Compound; Space group; Method; Result
RuS3Cl8; P-1; r²SCAN+rVV10 shifted to the HSE06 gap; "index of refraction at 60° to the a-axis for a wavelength of 589 nm 2.29; refractive index for 589 nm light polarised at an angle of 35° to the b-axis 2.32; index of refraction at 38° to the a-axis for a wavelength of 589 nm 2.40"
orthorhombic Ba2ReO5; Pnma; r²SCAN shifted to the HSE06 gap; "refractive index for 589 nm light polarised parallel to the a-axis 2.46; refractive index at 589 nm for light polarized along b 2.65; RI at 589 nm (along c) 2.24"
triclinic CsCuIBr6; P1; r²SCAN+rVV10 shifted to the HSE06 gap; "refractive index at 43° from [001] at a wavelength of 589 nm 2.00; refractive index for 589 nm light polarised at an angle of 39° to the b-axis 2.77; refractive index at 48° from [001] at a wavelength of 589 nm 3.11"
monoclinic Ca2RuSbO6; P2_1/c; r²SCAN shifted to the HSE06 gap; "refractive index at 589 nm normal to the bc plane 2.41; RI at 589 nm (along c) 2.57; refractive index at 589 nm for light polarized along b 2.58"
LiCuMnO4; Imma; r²SCAN+U shifted to the HSE06 gap; "refractive index for 589 nm light polarised parallel to the a-axis 2.75; refractive index at 589 nm for light polarized along b 2.78; RI at 589 nm (along c) 2.78"
Cd5Ga2Se8; I-4m2; r²SCAN+rVV10 shifted to the HSE06 gap; "ordinary refractive index at 589 nm 2.79; RI at 589 nm (along c) 2.85"
Cr2V4O13; P21/c; r²SCAN+U shifted to the HSE06 gap; "refractive index at 40° from [001] at a wavelength of 589 nm 2.17; index of refraction at 27° to the a-axis for a wavelength of 589 nm 2.18; refractive index at 589 nm for light polarized along b 2.21"
Na4Y3VO8; C2/m; r²SCAN+U shifted to the HSE06 gap; "refractive index at 46° from [001] at a wavelength of 589 nm 1.77; index of refraction at 11° to the a-axis for a wavelength of 589 nm 1.86; refractive index at 589 nm for light polarized along b 1.89"